Q: What does DFT (LDA) give for Cs2PoBrCl5 in I4mm (+3% biaxial strain in the (100) plane, other dimensions held)?
A: The energy relative to the unstrained cell is 6.620 meV/atom and the mean in-plane stress, positive in tension is 1.056 GPa.

Task: estimate the DFT-HSE06 result for LaPd4Pt in Cmmm.
Answer: volume 18.5 Å³/atom

Task: estimate the TPSS result for CsI4K2Rb in P2/m, #10.
Answer: hole mass (harmonic mean over directions) 1.230 m_e

Q: What does SevenNet-0 (machine-learned potential) give for Al2RuSc2Ti in I4mm, #107 (remark: doubtful: it relaxed to a cell whose proportions differ from the given one's by over 8%)?
A: The shear modulus (Hill average) is 24.47 GPa, the Young's modulus (Hill average) is 67.67 GPa, the highest zone-centre vibration of the computed cell is 262.5 cm⁻¹, the energy of mixing from Sc3RuAl2 and Ti3RuAl2 in the P4/mmm structure is 2.862 meV/atom, the Poisson's ratio (Hill average) is 0.383 and the longitudinal speed of sound in a polycrystal is 5.302 km/s.

Q: What does DFT-r2SCAN give for Mg4RhPd in P4/mmm?
A: The density is 4.895 g/cm³, the mean distance to the nearest neighbour is 2.698 Å, the lattice constant a is 3.197 Å, the lattice constant c is 10.17 Å and the mean distance from the Pd site to its 8 nearest neighbours is 2.722 Å.

Task: estimate the DFT-HSE06 result for PdTi5 in Cmmm, #65 (uniaxial [100] strain of +3%).
Answer: calculated band gap 0.00 eV

Q: What does DFT-PBEsol give for CoGePtSi in Pmc2_1, #26?
A: The bulk modulus is 185 GPa.

Task: estimate the DFT-PBEsol result for RuNi in Pmmn.
Answer: resistivity at 300 K 10.0 μΩ cm

Q: What does DFT-PBEsol give for Ga3PdSr2 in P-6m2, #187?
A: The calculated band gap is 0.00 eV.

Task: estimate the rev-vdW-DF2 result for Br2ITl in C2/m, #12 (remark: without LO-TO splitting).
Answer: highest zone-center phonon 157 cm-1

Q: What does MACE-MPA-0 (machine-learned potential) give for TaZn6Al in P4/mmm?
A: The shear modulus (Hill average) is 35.25 GPa, the Young's modulus (Hill average) is 94.52 GPa, the elastic constant C11 is 148.0 GPa, the elastic constant C12 is 86.77 GPa, the elastic constant C13 is 72.95 GPa and the elastic constant C33 is 132.3 GPa.

Q: What does MACE-MPA-0 (machine-learned potential) give for LaPd2Sn2 in C2/m, #12?
A: The lowest optical phonon at the zone centre (negative if imaginary) is 61.61 cm⁻¹.

Q: What does DFT (LDA) give for AgAlCl3Br in P1?
A: The calculated band gap is 3.08 eV.

Task: estimate the r²SCAN-L result for Cu2Al3 in P-3m1.
Answer: volume 14.6 Å³/atom

Task: estimate the DFT-r2SCAN result for Bi2KMg4Sb in P4/mmm, #123 (uniaxial [001] strain of +1.6%) (remark: without LO-TO splitting).
Answer: highest zone-center phonon 268 cm-1

Task: estimate the DFT-PBEsol result for InAl3N4 in Amm2 (+3% biaxial strain in the (001) plane).
Answer: lowest optical phonon at the zone centre (negative if imaginary) 137.1 cm⁻¹, mean lattice thermal conductivity at 300 K 69.63 W/(m K) and mean lattice thermal conductivity at 300 K with a single isotope of each element 70.01 W/(m K)

Q: What does MACE-MPA-0 (machine-learned potential) give for Cd3ZnS3Se in Pm?
A: The volume is 25.5 Å³/atom.

Task: estimate the DFT-r2SCAN result for Cd3MgO4 in P-43m, #215 (uniaxial [110] strain of +0.75%).
Answer: energy relative to the unstrained cell 0.164 meV/atom and uniaxial stress, positive in tension 0.464 GPa

Q: What does r²SCAN-L give for Ag3PtTa2 in R-3m, #166 (remark: doubtful: it includes the strain energy of another functional's geometry)?
A: The formation energy is 0.47 eV/atom.

Q: What does vdW-DF3-opt1 give for MgHgTe2 in P-4m2 (remark: without LO-TO splitting)?
A: The highest zone-center phonon is 249 cm-1.

Q: What does DFT-PBEsol give for Hf3TaC4 in Pmmm (remark: without LO-TO splitting)?
A: The highest zone-center phonon is 680 cm-1.

Task: estimate the DFT-HSE06 result for MoSeTe in P-3m1, #164 (in the unit cell of ZrSeTe).
Answer: calculated band gap 0.00 eV

Task: estimate the AFQMC result for AlC3NSn3 in Pm, #6.
Answer: cohesive energy 4.905 eV/atom

Q: What does DFT-PBEsol give for O8P2SrZr in P-3m1, #164?
A: The calculated smallest direct gap is 3.818 eV.